Calculated properties

the reaction CH2CNCCH* → CHCN* + CH2C* on Co/Si-terminated CoSi2(110) was studied in rev-vdW-DF2 (remark: this method missed its lab check; the barrier may be far too high, as the path may not begin at the reactant's lowest pose), where its activation barrier from the adsorbed reactant equals 1.58 eV and its energy of the transition state relative to the gas-phase reactant equals -2.55 eV.
Within r²SCAN, the Si-for-Al substitution at the coincidence-type interphase boundary between (110)-oriented RuAl and (0001)-oriented Ti (one solute atom per 1.26 nm², matched at 10:18 surface cells, rotated by 5.3°, Ti strained by -2.2% and -4.2%) (remark: not checked against measurements; an idealized interface, with no sites tried inside the Ti; a lower structure may exist; a lower, rearranged form isn't counted; the conductor would break within itself first) is found to have a free-surface segregation energy from a substitutional site in bulk RuAl (negative if bound) (solute on the Ti fracture surface) of 3.05 eV.
ScAl (Pm-3m) was studied in RPBE on r2SCAN geometries, where its formation energy equals -0.43 eV per atom.
Within r2SCAN+rVV10, an N atom (in H3N2; bonded to H and N, and to Ti of the surface; accepting an H bond from O) of the adsorbed product of the step N2H4 → NHNH2* + H* (N2H4 dissociates at a bond to H) on pristine rutile TiO2(110) (coverage 0.87 per nm²) (remark: the product may have lower forms) is found to have a bond length N-H of 1.02 Å, a bond length N-N of 1.45 Å, a bond length N-Ti (to the surface) of 2.00 Å, a hydrogen-bond length from H to its acceptor (accepted from O) of 2.27 Å and a height above the adsorbate-free surface's top heavy atom of 0.7 Å.
BAs (F-43m) (under a constant hydrostatic tension of 2 GPa, in shear on (111) along [11-2], other stresses relaxed, stress and strain counted from the hydrostatic state) was studied in r²SCAN, where its strain enthalpy (at 42% shear strain) equals 549.1 meV/atom and its strain enthalpy (at 45.5% shear strain) equals 610.9 meV/atom.
The reaction Si-O + HF → Si-F + H-O of one molecule with one Si-O bond in vitreous Na2Si2O5 (at one 1.67 Å bond picked as typical, with the attacked Si bonded to 4 O, and the leaving O to 2 Si at an angle of 128° to the bond, in the product) was studied in r2SCAN+rVV10 (remark: a learned potential made the glass; other bonds change too), where its distance from the attacked Si to the leaving O equals 3.94 Å, its distance from the attacked Si to the molecule's F equals 1.65 Å, its distance from the molecule's F to the transferred H equals 1.71 Å and its distance from the leaving O to the transferred H equals 0.97 Å.
Within rev-vdW-DF2, the band of the symmetric La-O stretch of OH bonded to Hf and two La (mixed with the skeletal bend at Hf bonded to three Cl and three O; one mode per cell) at the reacting site after the step O-H* + HfCl4 → O-HfCl3* + HCl on hydroxylated hexagonal La2O3(0001), with 10.0 OH per nm² (1.2 nm² cell) (remark: not checked against measurements; one of several forms of this termination; the product may have lower forms; less sure, as it couples to atoms that were held) is found to have an infrared intensity (per cell, field normal to the surface) of 7.7 km/mol.
Nb randomly substituted for Ru in Ru (ruthenium) (No. 194) (3.1 per 100 lattice sites) was studied in r2SCAN on PBEsol geometries, where its rough share of the projected density of states at the Fermi level (on Ru) equals 98 % and its rough share of the projected density of states at the Fermi level (on Nb) equals 2 %.
The (F_{O}–Y_{Ge}) defect complex in hexagonal germanium dioxide (charge +1, spin 1/2, about C1 symmetry, nucleus: Y with 5 O at 2.00 to 2.76 Å and 1 F at 2.19 Å, part of the defect, 2.63 Å from the atom with the most spin) was studied in PBEsol on HSE06 geometries, where its net spin on the atom (in its Voronoi cell) equals -0.006 electrons.
Within r2SCAN ΔSCF on r2SCAN+rVV10 geometries, an S atom (bonded to H and C, and to Cu of the surface) of intact adsorbed EtSH on clean Cu2O(111) (coverage 0.81 per nm²) (remark: not checked against measurements; another termination may be more stable; the surface is metastable, as it has a lower form; less sure, as electrons probably drifted into a level that the hole pulls down) is found to have a core-level S 2p3/2 binding-energy shift (relative to S bonded to H and C in gaseous EtSH) of 0.22 eV and a final-state (screening) part of the S 2p3/2 shift (relative to S bonded to H and C in gaseous EtSH) of -2.25 eV.
Within RPBE//rev-vdW-DF2, SiH2I2* dissociation to SiH2I* + I* on the Ru/Si termination of CsCl-type RuSi(110), Si-precovered at 14.4 nm⁻² (0.97 nm² cell) (remark: it binds differently on the clean surface; the clean surface's value is doubtful) is found to have an energy of the transition state less that on the clean surface, both relative to the gas of 1.68 eV.
a shorted metal-ferroelectric-metal structure of Pca2_1 Hf0.5Zr0.5O2(001) with N-terminated TiN(111) as top and bottom electrodes (8 cation planes thick, ordered alloy, rock-salt TiN strained to fit the film, abrupt single-domain model, polarization counted from cubic fluorite, with 1/2 O added for each outermost cation at its top interface, polarized away from the top interface, planes counted from the interface that the polarization points away from) was studied in r2SCAN+rVV10 (remark: not checked against measurements; an electrode reconstructed), where its mean cation Bader charge in cation plane 7 equals 2.67 e and its mean cation Bader charge in cation plane 8 equals 2.60 e.